First-principles data

La2Pt3GaGe4 (space group P-4m2) by DFT-r2SCAN => permittivity at 633 nm (ε1) 1.3, permittivity at 633 nm (ε2) 18
GaCo6Fe (space group No. 187) by DFT-r2SCAN => permittivity at 633 nm (ε1) -6.5, permittivity at 633 nm (ε2) 26
Fe2TmB2 (space group No. 139) by DFT-r2SCAN => permittivity at 633 nm (ε1) 4.0, permittivity at 633 nm (ε2) 22
Al2Rh2Sr (space group No. 129) by DFT-r2SCAN => permittivity at 633 nm (ε1) -7.6, permittivity at 633 nm (ε2) 18